{"formula": "C26H24N6O4", "sg": "P-1", "xc": "r2SCAN+rVV10", "distance to the convex hull [meV atom⁻¹]": 229, "cohesive energy [eV/atom]": 5.07, "calculated density [g/cm^3]": 1.47}
{"formula": "C₃₂H₃₂N₂", "sg": "P1̄", "xc": "r2SCAN+rVV10", "⟨V_Bader⟩(C) [Å3]": 10.0, "⟨V_Bader⟩(H) [Å3]": 6.6, "⟨V_Bader⟩(N) [Å3]": 10.7}